Simulation summary

According to r2SCAN, RhSnSbO6 (space group Pc, no. 7) has a volumetric mass density of 7.17 g/cm^3, a signed distance to the hull of all other phases (positive above) of 49 meV atom⁻¹ and a cohesive energy of the solid of 4.59 eV/atom.

According to r2SCAN+D4, Cd2Al2Te5 (space group P-3m1) has a volumetric mass density of 5.22 g/cm^3 and a signed distance to the hull of all other phases (positive above) of 110 meV atom⁻¹.

At the r2SCAN+rVV10 level, Rb2AgAsSe4 (space group Fddd) shows a volumetric mass density of 4.44 g/cm^3, a signed distance to the hull of all other phases (positive above) of 22 meV atom⁻¹ and a cohesive energy of the solid of 3.02 eV/atom.

According to r2SCAN, chalcopyrite CuBSe2 has a volumetric mass density of 5.70 g/cm^3 and a signed distance to the hull of all other phases (positive above) of 42 meV atom⁻¹.

At the r2SCAN level, Fe3Co2Ir3 (space group R-3m, no. 166) shows a volumetric mass density of 13.71 g/cm^3, a signed distance to the hull of all other phases (positive above) of 58 meV atom⁻¹, a cohesive energy of the solid of 5.71 eV/atom and a N(EF) of 0.58 per eV per atom.

At the r2SCAN level, La3Mg2Nb3O14 (space group P1) shows a volumetric mass density of 5.54 g/cm^3, a signed distance to the hull of all other phases (positive above) of 41 meV atom⁻¹ and a cohesive energy of the solid of 6.67 eV/atom.

According to r2SCAN, Li5B4 (space group P-3m1, no. 164) has a volumetric mass density of 1.13 g/cm^3, a signed distance to the hull of all other phases (positive above) of 56 meV atom⁻¹, a cohesive energy of the solid of 3.79 eV/atom and a N(EF) of 0.21 per eV per atom.

At the r2SCAN level, Co3BeSi4 (space group R-3m, no. 166) shows a volumetric mass density of 5.37 g/cm^3, a signed distance to the hull of all other phases (positive above) of 30 meV atom⁻¹, a cohesive energy of the solid of 4.97 eV/atom and a N(EF) of 0.44 per eV per atom.